First-principles data

Within GGA-PBEsol, NiAg3In8 [C2] (-1% [001] uniaxial strain) (remark: doubtful) is found to have a density of states within about 0.4 eV of the Fermi energy of 0.368 states/eV per atom. Y3Pt2Ga9 [Immm] ((100) plane strained biaxially by +0.5%) was studied in GGA-PBEsol, where its density of states within about 0.4 eV of the Fermi energy equals 0.333 states/eV per atom. Within r²SCAN, Co4GeSi3 [P21] (on the lattice of Pt4GeSi3) is found to have a density of states within about 0.4 eV of the Fermi energy of 0.876 states/eV per atom. Li3Ti8O16 [P-4m2] (+1.5% [001] uniaxial strain) was studied in GFN1-xTB (tight binding), where its density of states within about 0.4 eV of the Fermi energy equals 0.440 states/eV per atom, its energy difference ΔE with respect to the unstrained lattice equals 0.564 meV/atom and its stress along the uniaxial loading direction (positive for tension) equals 1.426 GPa. TaNbN2 [Pmm2] (Pmm2 order with 50% unlike pairs) was studied in GGA-PBE, where its density of states within about 0.4 eV of the Fermi energy equals 0.084 states/eV per atom and its E − E(Pmm2 order, 17% unlike pairs) equals -2.536 meV/atom. Within r²SCAN, ThC12 [Fm-3m] is found to have a density of states within about 0.4 eV of the Fermi energy of 0.249 states/eV per atom. ordered Mg0.5Hg0.5Te [Imma] was studied in r²SCAN, where its density of states within about 0.4 eV of the Fermi energy equals 0.302 states/eV per atom and its energy relative to the P4/mmm ordering equals 20.64 meV/atom. Cr2OSe [P-4m2] (non-spin-polarized) was studied in DFT-LDA, where its density of states within about 0.4 eV of the Fermi energy equals 1.190 states/eV per atom. Within GGA-PBEsol, Ta3Nb5N8 [Pm] (at 4 GPa) is found to have a density of states within about 0.4 eV of the Fermi energy of 0.196 states/eV per atom. ordered W0.75Mo0.25Te2 [Pm] (+2.25% [001]/[100] shear strain) was studied in rev-vdW-DF2, where its density of states within about 0.4 eV of the Fermi energy equals 0.314 states/eV per atom. Pb2Si6CGe7 [P3m1] (at 0.5 GPa) was studied in r²SCAN, where its density of states within about 0.4 eV of the Fermi energy equals 0.162 states/eV per atom. ZrWB4 [P-6m2] was studied in vdW-DF-C09, where its density of states within about 0.4 eV of the Fermi energy equals 0.190 states/eV per atom. ordered Ta0.5Nb0.5O2 [Pmmm] (+1% [010] uniaxial strain) was studied in r²SCAN, where its density of states within about 0.4 eV of the Fermi energy equals 0.376 states/eV per atom, its energy difference ΔE with respect to the unstrained lattice equals 1.650 meV/atom and its stress along the uniaxial loading direction (positive for tension) equals 4.916 GPa. Within MS2, HfTi2Mo3N6 [P3m1] (+1.6% biaxial strain in the (0001) plane) is found to have a density of states within about 0.4 eV of the Fermi energy of 0.401 states/eV per atom. Fe2OSe [Cmmm] ((001) plane strained biaxially by +1%) was studied in GGA-PBEsol, where its density of states within about 0.4 eV of the Fermi energy equals 1.051 states/eV per atom, its maximum local spin moment equals 2.585 Bohr magnetons, its energy difference ΔE with respect to the unstrained lattice equals 1.552 meV/atom and its mean in-plane stress (negative in compression) equals 1.685 GPa. Co5Ni2SiGe3 [P-6m2] was studied in r²SCAN, where its density of states within about 0.4 eV of the Fermi energy equals 0.661 states/eV per atom, its DOS spin polarization near EF equals -31.16 % and its maximum local spin moment equals 1.288 Bohr magnetons. Within GGA-PBEsol, WMoSi4 [I41/amd] is found to have a density of states within about 0.4 eV of the Fermi energy of 0.122 states/eV per atom. Ge5SnSiC5 [Pm] (+1% [010] uniaxial strain) was studied in r²SCAN, where its density of states within about 0.4 eV of the Fermi energy equals 0.122 states/eV per atom. cadmium(II) sulfide [P-6m2] was studied in PBE+D3(BJ)+SOC (remark: doubtful), where its density of states within about 0.4 eV of the Fermi energy equals 0.176 states/eV per atom. Si4GeC2Sn [Pm] (Pm chemical order, 71% hetero-pairs) was studied in GFN1-xTB (tight binding), where its density of states within about 0.4 eV of the Fermi energy equals 0.294 states/eV per atom. Sr5Zr3Si8 [C2] was studied in SCAN, where its density of states within about 0.4 eV of the Fermi energy equals 0.612 states/eV per atom. Within GGA-PBEsol, RuCo3NiSi10 [Imm2] ((001) plane strained biaxially by +1%) is found to have a density of states within about 0.4 eV of the Fermi energy of 0.370 states/eV per atom, an energy difference ΔE with respect to the unstrained lattice of 2.184 meV/atom and a mean in-plane stress (negative in compression) of 2.601 GPa. Within r²SCAN+SOC, Hf4Zr4C3N5 [Cm] (+3.6% shear strain between [100] and [010]) is found to have a density of states within about 0.4 eV of the Fermi energy of 0.248 states/eV per atom. Ni3AgN [Pm-3m] was studied in GGA-PBEsol, where its density of states within about 0.4 eV of the Fermi energy equals 0.910 states/eV per atom.